Calculated properties

When Er3O3SeCl (R-3m) is calculated with vdW-DF-cx (remark: 4f moments left out), the total magnetic moment per atom is 0.0 μB/atom.

We ran r²SCAN on Ba2IrPdB2N2 (P-4m2) and found that its volume is 16 Å³ per atom.

When PdIn2I8 (C2/m) is calculated with r²SCAN+rVV10, the enthalpy of formation is -0.5 eV atom⁻¹.

When ordered Li2Hg0.5Cd0.5SnS4 (P-4) is calculated with HSE, the theoretical band gap with SOC is 2.96 eV.

When In2Mo5O10 (C2/m) (no spin) is calculated with r²SCAN, the volume is 12 Å³ per atom.

We ran r²SCAN+rVV10 on Bi23MoSe30S6 (Cm) and found that its mass density is 7.08 g/cm^3, its formation energy with respect to competing phases is 120 meV atom⁻¹ and its atomisation energy per atom is 3.08 eV atom⁻¹.

When Ti5Sn2N4 (P-6m2) is calculated with r²SCAN, the volume is 13 Å³ per atom.

When ZnWN2 (P6_3/mmc) is calculated with HSE, the volume is 10 Å³ per atom.